Simulation summary

r2SCAN+rVV10 run on KSbF₄ (P4/nmm) finished: energy of formation = -2.47 eV per atom
r2SCAN+rVV10 run on K2NbCl4F2 (C2/m) finished: energy of formation = -2.44 eV per atom